First-principles data

According to DFT-PBE, a mercury-for-lithium substitution (Hg(Li)) (site 2 of 2) in Li2ZrTeO6 [R3, rhombohedral] (1 out of 8) has a substitution energy of 5.3 eV.
At the DFT-PBEsol level, a boron-for-carbon substitution (B(C)) (site 2 of 2) in Si2CGe [R3m, rhombohedral] (1 out of 8) shows a substitution energy of -0.9 eV.
According to DFT-PBEsol, a manganese-for-magnesium substitution (Mn(Mg)) (site 1 of 2) in ordered Mg0.5Zn0.5O [Cm, monoclinic] (1 out of 9) (remark: doubtful: two programs disagree under PBEsol) has a substitution energy of 3.0 eV.
At the revTPSS level, Bi substituting for Ge in GeSi4 [C2/m] (1 in 6) (remark: doubtful: it includes the strain energy of another functional's geometry) shows a substitution energy of 1.7 eV.
According to PET-OMat-S (machine-learned potential), Te substituting for Se in wurtzite CdSe [P63mc] (1 in 18) has a substitution energy of 0.4 eV.
At the DFT-PBEsol level, a cobalt-for-platinum substitution (Co(Pt)) (site 3 of 4) in ordered PtGe0.25Si0.75 [Pm, monoclinic] (1 out of 16) shows a substitution energy of 0.1 eV.
At the r²SCAN+D3(BJ)-ATM level, a tin-for-antimony substitution (Sn(Sb)) in orthorhombic ZnSb (1 out of 16) (remark: doubtful: it includes the strain energy of another functional's geometry) shows a substitution energy of 0.7 eV.
At the DFT-r2SCAN level, a tantalum-for-niobium substitution (Ta(Nb)) (site 2 of 2) in LaYNb2O8 [C2, monoclinic] (1 out of 4) (remark: doubtful: it includes the strain energy of another functional's geometry) shows a substitution energy of -1.1 eV.
According to AM05, a platinum-for-cobalt substitution (Pt(Co)) (site 4 of 4) in ordered CoGe0.125Si0.875 [R3, rhombohedral] (1 out of 16) (remark: doubtful: it includes the strain energy of another functional's geometry) has a substitution energy of 0.7 eV.
According to DFT-PBEsol, Ge substituting for Ga in GaNO4 [I-4] (1 in 4) has a substitution energy of 1.4 eV.
At the DFT-PBEsol level, a carbon-for-nitrogen substitution (C(N)) in Ga2NAs [R3m, rhombohedral] (1 out of 7) shows a substitution energy of 1.1 eV.
At the AM05 level, In substituting for Sb (site 1 of 2) in GeBi2Sb2Te7 [P3m1] (1 in 6) (remark: doubtful: it includes the strain energy of another functional's geometry) shows a substitution energy of -0.2 eV.
According to MACE-MPA-0 (machine-learned potential), a lutetium-for-barium substitution (Lu(Ba)) in KBa2AsBr2 [Amm2, orthorhombic] (1 out of 8) has a substitution energy of 0.5 eV.
According to DFT (LDA), a gallium-for-zinc substitution (Ga(Zn)) (3-fold site) in ordered ZnSn0.5Ge0.5O3 [R3, rhombohedral] (1 out of 8) has a substitution energy of 0.4 eV.
According to DFT-r2SCAN, a phosphorus-for-germanium substitution (P(Ge)) (next to 3 Ge and 1 Sn) in ordered Sn0.25Ge0.75 [P6_3mc, hexagonal] (1 out of 24) has a substitution energy of 0.5 eV.
At the DFT-r2SCAN level, an oxygen-for-nitrogen substitution (O(N)) (next to 6 Y) in Y2Sc2AlN5 [R3m, rhombohedral] (1 out of 15) (remark: doubtful: it includes the strain energy of another functional's geometry) shows a substitution energy of -3.1 eV.
At the PET-MAD-S 1.6 (machine-learned potential) level, a cadmium-for-gold substitution (Cd(Au)) (5-fold site) in ThAu2Al2 [Cmme, orthorhombic] (1 out of 12) shows a substitution energy of 1.7 eV.
According to MACE-MPA-0 (machine-learned potential), a lithium-for-germanium substitution (Li(Ge)) in a sheet of GeTiO3 (1 out of 6) has a substitution energy of -1.4 eV.
According to DFT-PBE, In substituting for Al in V2AlC MAX phase [P63/mmc] (1 in 8) has a substitution energy of 0.8 eV.
According to SevenNet-l3i5 (machine-learned potential), a germanium-for-nitrogen substitution (Ge(N)) in cubic InN (1 out of 16) has a substitution energy of 2.0 eV.
At the DFT-r2SCAN level, a tin-for-chromium substitution (Sn(Cr)) in CrBO3 [R-3c, rhombohedral] (1 out of 8) shows a substitution energy of 3.5 eV.
At the DFT (LDA) level, a boron-for-silicon substitution (B(Si)) (site 6 of 7) in ordered Ge0.125Si0.875 [R3m, rhombohedral] (1 out of 28) (remark: doubtful: it includes the strain energy of another functional's geometry) shows a substitution energy of 0.8 eV.
At the SevenNet-0 (machine-learned potential) level, Hf substituting for Mo in WMoCuAl5 [P4/mmm] (1 in 4) shows a substitution energy of 0.1 eV.
According to DFT (LDA), Au substituting for Ge in GeSb2STe3 [R3m] (1 in 4) (remark: doubtful: it includes the strain energy of another functional's geometry) has a substitution energy of 0.6 eV.
According to SevenNet-l3i5 (machine-learned potential), an oxygen-for-nitrogen substitution (O(N)) (next to 6 Zr) in Hf3Zr4N7 [P-1, triclinic] (1 out of 14) has a substitution energy of -1.4 eV.
At the PET-OMat-S (machine-learned potential) level, a zinc-for-gallium substitution (Zn(Ga)) in ordered In0.5Ga0.5Te [I4/mcm, tetragonal] (1 out of 8) shows a substitution energy of 0.2 eV.
At the BLYP level, Nb substituting for Ta in Ta2O5 [Pbam] (1 in 8) (remark: doubtful: it includes the strain energy of another functional's geometry) shows a substitution energy of 0.8 eV.
According to rSCAN, an aluminum-for-silicon substitution (Al(Si)) in willemite-II Si3N4 (1 out of 12) (remark: doubtful: it includes the strain energy of another functional's geometry) has a substitution energy of 1.0 eV.
According to PET-OMAD-S (machine-learned potential), a tin-for-germanium substitution (Sn(Ge)) in ordered Si0.5Ge0.5 [Imm2, orthorhombic] (1 out of 16) has a substitution energy of 0.3 eV.
According to DFT-PBEsol, a phosphorus-for-arsenic substitution (P(As)) in antifluorite Rh2As (1 out of 8) has a substitution energy of -1.0 eV.
At the DFT-PBE level, a tin-for-titanium substitution (Sn(Ti)) in TiO2 [Pnma, orthorhombic] (1 out of 8) (remark: doubtful) shows a substitution energy of 5.0 eV.
At the MACE-MPA-0 (machine-learned potential) level, P substituting for S in PtSSe [P-3m1] (1 in 8) (remark: doubtful: it includes the strain energy of another functional's geometry) shows a substitution energy of 0.4 eV.